Computed values

Q: What does DFT (r2SCAN) give for PSc4Te3 [Cmmm]?
A: The interband ε2 (3 eV) is 5.7 and the interband ε2 (5 eV) is 8.5.

Task: estimate the r2SCAN+rVV10 result for SnTe2 (tin ditelluride) [Ibam].
Answer: mean Bader basin volume (Sn) 23.9 Å³ and mean Bader basin volume (Te) 47.0 Å³

Q: What does r2SCAN+rVV10 give for C36H30Br2MnO2P2 [P1]?
A: The mean electron effective mass is 14.00 electron masses.

Q: What does r2SCAN+rVV10 give for HfSe6Ti2 [P-31m]?
A: The states at Fermi level with spin-orbit coupling is 0.10 per eV per atom.

Task: estimate the r2SCAN+rVV10 result for BaBiFZn [P4/nmm].
Answer: electrons per atom (filled shells, Ba 5p) 6.0, band centre from the Fermi level (filled shells, Ba 5p) -13.80 eV, electrons per atom (filled shells, Zn 3d) 10, band centre from the Fermi level (filled shells, Zn 3d) -7.52 eV, electrons per atom (filled shells, Bi 6s) 1.9 and band centre from the Fermi level (filled shells, Bi 6s) -10.98 eV

Q: What does DFT (r2SCAN) give for L12 titanium trialuminide [Pm-3m]?
A: The electrons per atom (filled shells, Ti 3d) is 3.2, the band centre from the Fermi level (filled shells, Ti 3d) is -2.14 eV, the electrons per atom (filled shells, Al 3p) is 2.2 and the band centre from the Fermi level (filled shells, Al 3p) is -4.29 eV.

Q: What does r2SCAN+rVV10 give for BiSbSr [Cmcm]?
A: The plasma frequency is 4.47 eV, the rms Fermi velocity is 8.95 ×10⁵ m/s, the resistivity times mean free path is 26.5 ×10⁻¹⁶ Ω m², the lowest plasma frequency is 1.22 eV, the highest plasma frequency is 5.67 eV and the resistivity times mean free path along best axis is 18.8 ×10⁻¹⁶ Ω m².

Task: estimate the DFT (r2SCAN) result for KLiSe [P4/nmm].
Answer: quadrupole coupling size (Li) 0.058 MHz, highest NQR line (Li) 0.029 MHz, field gradient Vzz (Se) 1.47 ×10²¹ V/m² and field gradient's asymmetry (Se) 0.00

Q: What does r2SCAN+rVV10 give for Ag3S2Se2Sn [C2]?
A: The mean Bader basin volume (Ag) is 22.2 Å³, the mean Bader basin volume (Sn) is 20.3 Å³, the mean Bader basin volume (Se) is 30.3 Å³ and the mean Bader basin volume (S) is 26.2 Å³.

Task: estimate the DFT (r2SCAN) result for MgPPd5 [P4/mmm].
Answer: formation energy -0.61 eV per atom

Q: What does DFT (r2SCAN) give for AgCeF5 [C2/c]?
A: The energy above hull is 99 meV/atom, the cohesive energy is 4.72 eV/atom and the density is 4.28 g/cm³.

Task: estimate the r2SCAN+U result for CoHPO4·H2O [R-3].
Answer: other spins edge below the valence band top 0.01 eV and other spins edge above the conduction band bottom 0.06 eV

Task: estimate the r2SCAN+rVV10 result for BaGeK2Se4 [I-42m].
Answer: formation energy -1.34 eV per atom

Task: estimate the DFT (r2SCAN) result for Al3Co2Y3 [Pnma].
Answer: volume 20.1 Å³ per atom

Task: estimate the DFT (r2SCAN) result for Cu6MgO8 [Fm-3m].
Answer: electrons per atom (filled shells, Cu 3d) 9.2, band centre from the Fermi level (filled shells, Cu 3d) -3.39 eV, electrons per atom (filled shells, O 2p) 5.1 and band centre from the Fermi level (filled shells, O 2p) -4.31 eV

Q: What does DFT (r2SCAN) give for CoGe2Lu2 [C2/m]?
A: The elastic constant (C11) is 197 GPa, the elastic constant (C12) is 57.9 GPa, the elastic constant (C13) is 49.7 GPa, the elastic constant (C22) is 196 GPa, the elastic constant (C23) is 70.9 GPa and the elastic constant (C33) is 178 GPa.

Task: estimate the DFT (r2SCAN) result for Th2CoSi2 [C2/m].
Answer: field gradient Vzz (Co) 4.55 ×10²¹ V/m², field gradient's asymmetry (Co) 0.33, quadrupole coupling size (Co) 46.2 MHz and highest NQR line (Co) 9.79 MHz

Task: estimate the r2SCAN+rVV10 result for Ac2AgRbS4 [Cmcm].
Answer: field gradient Vzz (Ac) 6.66 ×10²¹ V/m² and field gradient's asymmetry (Ac) 0.22

Q: What does DFT (r2SCAN) give for Sc11Pd4Ga9 [Cmmm]?
A: The states at the Fermi level per eV per atom of its element (Sc 3d) is 0.68, the states at the Fermi level per eV per atom of its element (Pd 4d) is 0.11, the states at the Fermi level per eV per atom of its element (Ga 4s) is 0.027 and the states at the Fermi level per eV per atom of its element (Ga 4p) is 0.24.

Task: estimate the DFT (r2SCAN) result for P3Sc4 [I-43d].
Answer: electrons per atom (filled shells, Sc 3d) 2.0, band centre from the Fermi level (filled shells, Sc 3d) -2.48 eV, electrons per atom (filled shells, P 3p) 4.0 and band centre from the Fermi level (filled shells, P 3p) -3.63 eV

Q: What does r2SCAN+U shifted to the HSE06 gap give for ZnNiFeF6 [P42nm]?
A: The refractive index at long wavelengths is 1.55, the electronic permittivity is 2.40, the refractive index at 589 nm is 1.56, the birefringence at long wavelengths is 0.022, the birefringence at 589 nm is 0.022 and the Abbe number is 60.

Q: What does r2SCAN+U give for CoMnO12V4 [P1]?
A: The calculated least direct gap slope with log volume is 4.93 eV, the log moment slope with log volume is -0.08 and the hydrostatic bulk modulus is 58.0 GPa.

Q: What does r2SCAN shifted to the HSE06 gap give for N11Si6Y3 [P4bm]?
A: The refractive index at long wavelengths is 2.14, the electronic permittivity is 4.56, the refractive index at 589 nm is 2.19, the birefringence at long wavelengths is 0.040, the birefringence at 589 nm is 0.043 and the Abbe number is 32.

Q: What does DFT (r2SCAN) give for TaSn [P213]?
A: The states at the Fermi level is 0.34 per eV per atom.

Q: What does DFT (r2SCAN) give for Au4RhSc5 [P4/mmm]?
A: The resistivity times mean free path along worst axis is 13.3 ×10⁻¹⁶ Ω m².

Q: What does DFT (r2SCAN) give for Ga3Ge2PdScY2 [Amm2]?
A: The reflectance (450 nm) is 56 %, the reflectance (550 nm) is 50 %, the reflectance (633 nm) is 53 % and the reflectance (650 nm) is 53 %.

Q: What does DFT (r2SCAN) give for NbO4Sr2 [I4/mmm]?
A: The states at the Fermi level per eV per atom of its element (Sr 4d) is 0.064, the states at the Fermi level per eV per atom of its element (Nb 4d) is 1.22 and the states at the Fermi level per eV per atom of its element (O 2p) is 0.068.

Q: What does DFT (r2SCAN) give for CrIr2Rh9 [P4/mmm]?
A: The sizes of spin moments (with spin-orbit coupling, Cr) is 2.69 μB and the net spin moment (with spin-orbit coupling) is 1.35 μB per formula unit.

Task: estimate the r2SCAN+U result for CsSrUCl6 [P-31c].
Answer: net magnetic moment 0.33 μB per atom

Task: estimate the DFT (r2SCAN) result for AuGa2Sc [Cmcm].
Answer: interband ε2 (3 eV) 18 and interband ε2 (5 eV) 7.7

Q: What does DFT (r2SCAN) give for AuNaO [I4/mmm]?
A: The electrons per atom (filled shells, Au 5d) is 9.5, the band centre from the valence band top (filled shells, Au 5d) is -3.14 eV, the electrons per atom (filled shells, O 2p) is 5.1 and the band centre from the valence band top (filled shells, O 2p) is -3.50 eV.

Q: What does r2SCAN+rVV10 give for Ga7Te10 [R32]?
A: The electrons per atom (filled shells, Ga 4s) is 1.2, the band centre from the valence band top (filled shells, Ga 4s) is -7.03 eV, the electrons per atom (filled shells, Ga 4p) is 1.9, the electrons per atom (filled shells, Te 5s) is 1.7, the band centre from the valence band top (filled shells, Te 5s) is -11.02 eV and the electrons per atom (filled shells, Te 5p) is 4.2.